{"compound": "Fe3PtNi2", "space_group": "P4/mmm", "system": "on the lattice of Fe3PtPd2", "method": "DFT (PBEsol)", "electronic DOS in a window of about ±0.2 eV centered on the Fermi energy [states/eV per atom]": 0.834, "spin polarization near the Fermi level [%]": -56.68, "maximum site-projected spin moment [Bohr magnetons]": 2.900}
{"compound": "2H delafossite YCuO2", "method": "r2SCAN+rVV10", "remark": "doubtful", "orientationally averaged effective hole mass (harmonic average) [m₀]": 3.663}